First-principles data

We ran DFT (LDA) on Mn2CoNiP2 (space group P21/m) and found that its mean density of states in a window of roughly ±0.4 eV centred on E_F is 0.696 states/eV per atom, its spin polarisation in the vicinity of the Fermi level is -33.04 % and its maximum local spin moment is 2.253 μ_B.
When a neutral missing tellurium atom (site 1 of 5) in Zn6SeTe5 (space group P3m1, trigonal) (36-atom simulation cell) is calculated with DFT-PBEsol, the mean outward NN displacement Δr around the defect is -0.433 Å and the largest displacement of a host atom is 0.833 Å.
When a neutral La vacancy in KLaTi2O6 (space group P4/mmm) (40-atom cell, from the pure elements) is calculated with DFT (LDA), the ΔE_f is 13.4 eV.
We ran PET-MAD-S 1.6 (machine-learned potential) on a Ta3Hf(010) slab (space group Cmmm, orthorhombic) (thickness t = 4.7 Å) and found that its surface formation energy is 2.3 J/m².
We ran DFT-PBEsol on Ga4Mo2Sc (space group I4/mmm, tetragonal) and found that its lowest optical phonon frequency at Γ (imaginary shown as negative) is 92.95 cm⁻¹.
We ran DFT-PBEsol on a neutral missing silicon atom (next to 2 Si, 4 Ti and 2 Zr) in ordered Zr0.25Ti0.75Si2 (space group Amm2, orthorhombic) (36-atom simulation cell) and found that its mean outward NN displacement Δr around the defect is -0.059 Å and its largest displacement of a host atom is 0.466 Å.
We ran DFT-PBEsol on the (010) surface of PdNiSi2 (space group Pmn21) (5.4 Å film) and found that its mean nearest-neighbor separation is 2.325 Å, its separation of the film's two opposite outermost atomic planes is 4.195 Å and its closest atom–atom distance is 2.258 Å.
When a sheet of ScBiSb2Te6 (space group Cm) (3 layers) is calculated with rVV10, the energy of cleavage is 0.5 J/m².
When A15 vanadium-gallium is calculated with DFT-PBEsol (remark: doubtful: it includes the strain energy of another functional's geometry), the enthalpy of formation is -0.2 eV/atom.
We ran DFT-PBEsol on Zn4TeSSe2 (space group Pm, monoclinic) and found that its directionally averaged hole effective mass (harmonic mean) is 0.245 m₀, its arithmetic mean of the Voigt and Reuss shear moduli is 27.64 GPa, its isotropic Young's modulus in the Voigt–Reuss–Hill (VRH) scheme is 72.28 GPa, its max. Γ phonon freq. (computed cell) is 292.4 cm⁻¹, its excess enthalpy over a mechanical mixture of Pmc21 Zn2SSe and Pmc21 Zn2TeSe is 24.62 meV atom⁻¹ and its Hill-averaged Poisson ratio is 0.308.
When GaBP2 (space group R3m, rhombohedral) is calculated with DFT-r2SCAN, the bulk modulus is 113 GPa.
When a ZnFe2LiAs2(110) slab (space group Pmma, orthorhombic) (thickness t = 3.8 Å) is calculated with DFT-PBEsol (remark: doubtful), the mean nearest-neighbor separation is 2.402 Å, the separation of the film's two opposite outermost atomic planes is 3.411 Å and the closest atom–atom distance is 2.278 Å.